{"formula": "monoclinic hafnium dioxide", "case": "interstitial Fe, charge-state-specific ground-state geometry", "xc": "DFT-HSE06", "remark": "the supercell may bias an open shell's anisotropy; not checked against measurements", "strain derivative of the defect formation energy, dE_f/dε, for biaxial tension in the (001) plane, q = +3, E_F at the VBM [meV/%]": -126, "first derivative of the defect formation energy with respect to tensile strain, [100] uniaxial stress, q = +3, Fermi level pinned at the top of the valence band [meV/%]": 1}
{"formula": "magnesia", "case": "Ti at the Mg position complexed with a missing O atom, charge-state-specific ground-state geometry", "xc": "DFT-r2SCAN", "remark": "the supercell may bias an open shell's anisotropy; not checked against measurements", "lower bound over defect orientations of the formation energy change per unit tensile biaxial strain in the (001) plane, charge +1, Fermi level at VBM [meV/%]": -77, "maximum dE_f/dε over defect orientations for biaxial tensile strain in the (001) plane, q = +1, E_F at the VBM [meV/%]": -37, "strain sensitivity of the defect formation energy under [110] uniaxial tensile stress, signed minimum over orientations (q = +1, Fermi level at VBM) [meV/%]": -37, "upper limit over orientations of the formation energy vs. tensile strain slope, uniaxial stress along [110], charge +1, Fermi energy at the valence band edge [meV/%]": -18}
{"formula": "rhombohedral perovskite lanthanum aluminum oxide", "case": "F at the O position complexed with a missing La atom, charge-state-specific ground-state geometry", "xc": "HSEsol", "remark": "rough, as the host's stress is far from linear; the supercell may bias an open shell's anisotropy; not checked against measurements", "strain derivative of the defect formation energy, dE_f/dε, for biaxial tension in the (001) plane, q = -1, E_F at the VBM [meV/%]": 33, "strain sensitivity of the defect formation energy under [100] uniaxial tensile stress, signed minimum over orientations (q = -1, Fermi level at VBM) [meV/%]": -32, "upper limit over orientations of the formation energy vs. tensile strain slope, uniaxial stress along [100], charge -1, Fermi energy at the valence band edge [meV/%]": 58}
{"formula": "monoclinic ZrO2", "sg": "P21/c", "case": "Ta on Zr's site next to Y on Zr's site, in its lowest form at each charge", "xc": "DFT-r2SCAN", "remark": "the supercell may bias an open shell's anisotropy; not checked against measurements", "strain derivative of the defect formation energy, dE_f/dε, for biaxial tension in the (001) plane, q = -1, E_F at the VBM [meV/%]": -84, "first derivative of the defect formation energy with respect to tensile strain, [100] uniaxial stress, q = -1, Fermi level pinned at the top of the valence band [meV/%]": -61}